{"compound": "monoclinic YSc3Te8", "space_group": "C2", "method": "optPBE-vdW", "remark": "doubtful: it includes the strain energy of another functional's geometry", "mixing energy relative to ScTe2 and YTe2 in the Immm structure [meV per atom]": 7.817}